formula  space group  system  method  remark  result
ReFeP  Pnma  (010) surface, 3.7 Å film  r²SCAN  doubtful: it includes the strain energy of another functional's geometry  surface energy σ 1.97 J m⁻²
CsTlCu2Cl4  I222  (100) surface, 11.1 Å film  r2SCAN+D3(BJ)-ATM  -  ionization energy 5.31 eV